Simulation summary

Task: estimate the WC result for tetragonal NaSr2AsO in P4/mmm (remark: without LO-TO splitting).
Answer: highest optical phonon frequency at Γ 393 cm-1

Task: estimate the LDA result for L12 ZrPt3 in Pm-3m (-0.75% isotropic strain within the (001) plane) (remark: without LO-TO splitting).
Answer: highest optical phonon frequency at Γ 195 cm-1

Q: What does PBEsol give for orthorhombic Hf3TaCN3 in Pmm2 (remark: without LO-TO splitting)?
A: The highest optical phonon frequency at Γ is 646 cm-1.

Task: estimate the r²SCAN result for KAlGeO4 in I-4 (remark: without LO-TO splitting).
Answer: highest optical phonon frequency at Γ 936 cm-1